## orthorhombic ordered Cs1.5Na1.5H2F in Amm2, No. 38
DFT-PBEsol results
remark: doubtful: the cell and its end members may not have kept one structure
energy of mixing from Cs3H2F and Na3H2F in the I4/mmm structure: 119.0 meV/atom